{"compound": "4H-CSi", "system": "(v_{C} + N_{C}) complex, 4H polytype, charge 0, spin 1/2, on the hexagonal site of C and the quasi-cubic site of C, about Cs symmetry, nucleus: Si with 4 C at 1.87 to 1.90 Å, 3.06 Å from the atom with the most spin, mean of 2 alike", "method": "r2SCAN on HSE06 geometries", "remark": "rough, as it's sensitive to the k-mesh; the isotropic part lacks core polarization", "isotropic hyperfine interaction with the ²⁹Si nucleus [MHz]": -7.89, "anisotropic ²⁹Si hyperfine constant b (A∥ = a + 2b) [MHz]": -2.49}
{"compound": "sinoite (N₂OSi₂)", "system": "Sn_{Si} center, charge -1, spin 1/2, about C1 symmetry, nucleus: Si with 1 O at 1.62 Å and 3 N at 1.72 to 1.75 Å, 3.02 Å from the atom with the most spin", "method": "PBEsol on HSE06 geometries", "remark": "this charge is never the stable one; the isotropic part lacks core polarization", "isotropic hyperfine interaction with the ²⁹Si nucleus [MHz]": 10.1, "anisotropic ²⁹Si hyperfine constant b (A∥ = a + 2b) [MHz]": -0.84}
{"compound": "diamond cubic Si", "system": "Cd_{Si} center, charge +1, spin 3/2, about Td symmetry, nucleus: Si with 4 Si at 2.35 to 2.36 Å, 9.73 Å from the atom with the most spin, mean of 12 alike", "method": "PBEsol on HSE06 geometries", "remark": "the isotropic part lacks core polarization", "isotropic hyperfine interaction with the ²⁹Si nucleus [MHz]": -0.38, "anisotropic ²⁹Si hyperfine constant b (A∥ = a + 2b) [MHz]": -0.51}
{"compound": "zinc-blende GeSi", "system": "(Oᵢ + Hᵢ) complex, an ordered alloy, charge 0, spin 1/2, about Cs symmetry, nucleus: Si with 4 Ge at 2.40 Å, 5.98 Å from the atom with the most spin", "method": "HSE06", "remark": "this charge is never the stable one; the isotropic part lacks core polarization", "isotropic hyperfine interaction with the ²⁹Si nucleus [MHz]": -25.9, "anisotropic ²⁹Si hyperfine constant b (A∥ = a + 2b) [MHz]": -2.80}
{"compound": "low quartz (O₂Si)", "system": "Au_{Si} center, charge -2, spin 1/2, about C1 symmetry, nucleus: Si with 4 O at 1.56 to 1.65 Å, 3.35 Å from the atom with the most spin", "method": "DD-PBE0 on HSE06 geometries", "remark": "the isotropic part lacks core polarization", "isotropic hyperfine interaction with the ²⁹Si nucleus [MHz]": -3.85, "anisotropic ²⁹Si hyperfine constant b (A∥ = a + 2b) [MHz]": -1.80}
{"compound": "β-N₄Si₃", "system": "Sb_{Si} center, charge 0, spin 1/2, about Cs symmetry, nucleus: Si with 4 N at 1.71 to 1.74 Å, 5.89 Å from the atom with the most spin, mean of 2 alike", "method": "DD-PBE0 on HSE06 geometries", "remark": "this charge is never the stable one; the isotropic part lacks core polarization", "isotropic hyperfine interaction with the ²⁹Si nucleus [MHz]": -7.40, "anisotropic ²⁹Si hyperfine constant b (A∥ = a + 2b) [MHz]": -0.50}
{"compound": "α-Al2O3", "space_group": "R-3c", "system": "Si on Al's site next to a vacancy of Al, charge +1, spin 3/2, about C3 symmetry, nucleus: Si with 6 O at 1.77 to 1.87 Å, part of the defect, 3.8 Å from the atom with the most spin", "method": "HSE06", "remark": "the ground state is unsure; the isotropic part lacks core polarization", "isotropic hyperfine interaction with the ²⁹Si nucleus [MHz]": 0.62, "anisotropic ²⁹Si hyperfine constant b (A∥ = a + 2b) [MHz]": -0.16}